DFT-r2SCAN gives a neutral tantalum-site vacancy (site 1 of 2) in WTa$_3$N$_4$ (space group P-6m2) (cell size N$_{atoms}$ = 32) a density of states within about 0.4 eV of the Fermi level of 0.207 states/eV per atom.
DFT-PBEsol gives silicon-site gallium (next to 2 Si and 4 Ti) in Ti$_3$HfSi$_8$ (space group C2) (1 of 24 replaced) a density of states within about 0.4 eV of the Fermi level of 0.266 states/eV per atom.
DFT-PBE predicts that Mo$_3$NbSe$_8$ (space group Pmm2) (remark: doubtful) has a density of states within about 0.4 eV of the Fermi level of 0.280 states/eV per atom.
DFT-PBEsol gives Al substituting for Si (next to 3 C) in Si3C (space group R3m) (1 in 21) a density of states within about 0.4 eV of the Fermi level of 0.217 states/eV per atom.
PBE+D3(BJ) gives a neutral mercury-site vacancy in HgCa (space group Cmmm) (+1% biaxial strain in the (110) plane, 32-atom supercell) a density of states within about 0.4 eV of the Fermi level of 0.610 states/eV per atom.
revPBE predicts that Mo$_2$C (space group Pbcn) has a density of states within about 0.4 eV of the Fermi level of 0.587 states/eV per atom.
DFT-PBE gives Ge$_3$ZnO$_4$ (space group Cmmm) a density of states within about 0.4 eV of the Fermi level of 0.065 states/eV per atom.
DFT-PBEsol predicts that Ti2CN (space group R-3m) has a density of states within about 0.4 eV of the Fermi level of 0.306 states/eV per atom.
LAK gives Ta$_2$PdS$_4$Se$_2$ (space group Cm) a density of states within about 0.4 eV of the Fermi level of 0.129 states/eV per atom.
TPSS gives In$_4$Sb$_3$N (space group P-43m) a density of states within about 0.4 eV of the Fermi level of 0.410 states/eV per atom.
DFT-PBE predicts that lead-site bismuth in PbHgTi$_4$C$_2$ (space group P-6m2) (1 of 4 replaced) has a density of states within about 0.4 eV of the Fermi level of 0.531 states/eV per atom.
DFT-PBEsol predicts that Cu$_4$Zr$_3$Si$_2$ (space group P-62m) has a density of states within about 0.4 eV of the Fermi level of 0.398 states/eV per atom.
DFT-r2SCAN gives a neutral silicon-site vacancy (next to 2 Co, 2 Ni and 6 Si) in Ni$_3$CoSi$_8$ (space group Cmmm) (cell size N$_{atoms}$ = 24) a density of states within about 0.4 eV of the Fermi level of 0.241 states/eV per atom.
DFT (LDA) predicts that Cu$_2$Ag$_2$Rh$_3$Co (space group P1) has a density of states within about 0.4 eV of the Fermi level of 1.102 states/eV per atom, a spin polarisation near the Fermi level of -18.17 % and a largest spin moment on one atom of 1.561 μB.
DFT-r2SCAN predicts that a neutral rhodium-site vacancy in TiRh$_2$Mn (space group Fm-3m) (cell size N$_{atoms}$ = 32) has a density of states within about 0.4 eV of the Fermi level of 0.330 states/eV per atom, a spin polarisation near the Fermi level of 24.31 %, a net spin moment of the cell of 37.05 μB and a largest spin moment on one atom of 3.934 μB.
DFT-PBE gives a neutral tin-site vacancy in zinc-blende SnGe (cell size N$_{atoms}$ = 32) a density of states within about 0.4 eV of the Fermi level of 0.307 states/eV per atom.
DFT-r2SCAN predicts that Ga$_2$Cu$_2$Se$_3$S (space group I4/mmm) has a density of states within about 0.4 eV of the Fermi level of 0.381 states/eV per atom.
DFT-r2SCAN predicts that a sheet of B2CTe has a density of states within about 0.4 eV of the Fermi level of 0.222 states/eV per atom.
vdW-DF-C09 predicts that neutral interstitial platinum in PtSSe (space group P-3m1) (cell size N$_{atoms}$ = 24) has a density of states within about 0.4 eV of the Fermi level of 0.321 states/eV per atom.
DFT-PBEsol gives neutral interstitial lithium in RhLi$_4$H$_4$ (space group I4/m) (cell size N$_{atoms}$ = 36) a density of states within about 0.4 eV of the Fermi level of 0.146 states/eV per atom.
DFT-PBE gives a neutral interstitial hydrogen atom in PbLi$_3$ (space group Fm-3m) (cell size N$_{atoms}$ = 32) a density of states within about 0.4 eV of the Fermi level of 0.305 states/eV per atom.
rSCAN predicts that S substituting for C in NbC (space group I4/mmm) (under +1.6% of biaxial strain in the (001) plane, 25% S) has a density of states within about 0.4 eV of the Fermi level of 0.429 states/eV per atom.
DFT-PBEsol predicts that Zn substituting for Mg in MgAg (space group R-3m) (12.5% Zn) has a density of states within about 0.4 eV of the Fermi level of 0.299 states/eV per atom.
DFT-PBEsol predicts that Cd$_3$ZnHfSrSb$_4$ (space group Pm) has a density of states within about 0.4 eV of the Fermi level of 0.374 states/eV per atom and an energy of mixing from SrHfZn4Sb4 and SrHfCd4Sb4 in the P2/m structure of -2.678 meV/atom.
DFT-r2SCAN predicts that In$_3$La (space group R-3m) has a density of states within about 0.4 eV of the Fermi level of 0.450 states/eV per atom.
DFT-r2SCAN gives a neutral tin-site vacancy in BiSn (space group Imm2) (+2.4% biaxial strain in the (100) plane, 32-atom supercell) a density of states within about 0.4 eV of the Fermi level of 0.515 states/eV per atom.
PBE+D3(BJ) predicts that sulfur-site phosphorus (next to 1 Mo and 2 Ti) in TaMo$_2$TiS$_8$ (space group Pmm2) (1 of 32 replaced) has a density of states within about 0.4 eV of the Fermi level of 0.424 states/eV per atom.
SCAN gives a neutral iridium-site vacancy in IrRuO$_4$ (space group Cmmm) (-1.5% biaxial strain in the (100) plane ({110} in the parent tetragonal cell), 24-atom supercell) a density of states within about 0.4 eV of the Fermi level of 0.525 states/eV per atom.
DFT-PBE gives neutral hafnium on the zirconium site in Zr$_2$HfN$_3$ (space group I4/mmm) (cell size N$_{atoms}$ = 30) a density of states within about 0.4 eV of the Fermi level of 0.326 states/eV per atom.
DFT-PBE predicts that a neutral silicon-site vacancy (site 2 of 2) in Pd$_2$Si (space group P31m) (cell size N$_{atoms}$ = 27) has a density of states within about 0.4 eV of the Fermi level of 0.356 states/eV per atom.
revPBE gives a neutral Zr interstitial in HfZrC2 (space group R-3m) (28-atom cell) a density of states within about 0.4 eV of the Fermi level of 0.240 states/eV per atom.
DFT-PBEsol predicts that a neutral Pt-on-Mo antisite in MoPt (space group P-6m2) (under -1% of biaxial strain in the (0001) plane, 36-atom cell) has a density of states within about 0.4 eV of the Fermi level of 0.796 states/eV per atom.